| formula | case | method | remark | result |
|---|---|---|---|---|
| amorphous InGaZnO4 | Zn atom (bonded to 5 O; to 4 O without the defect; 3.35 Å from the defect) at interstitial H (charge -1; as H on metal; nearest metals In at 1.9 Å, Ga at 2.0 Å, Zn at 2.6 Å, Ga at 3.1 Å and Zn at 3.4 Å) | DFT (r2SCAN) | such values missed their lab check; a learned potential made the glass; usually not the lowest form at this charge | QCC C_Q for Zn-67 -28.0 MHz; quadrupole asymmetry parameter η 0.68 |
| low-density amorphous SiO₂ network | reaction Si-O + H2O → Si-OH + H-O of one molecule with one Si-O bond, attack on Si bonded to 4 O, cleaving one typical 1.61 Å bond to O that bridges 2 Si at 146° | r²SCAN+rVV10 | barely checked against measurements; the glass is a bond-switching model; probably about 0.2 eV too low, to judge by coupled cluster on molecules | relative TS energy ΔETS (w.r.t. the gas-phase reactant and guest-free glass) 1.18 eV; energy barrier relative to the most stable pre-reaction complex at the bond 1.58 eV |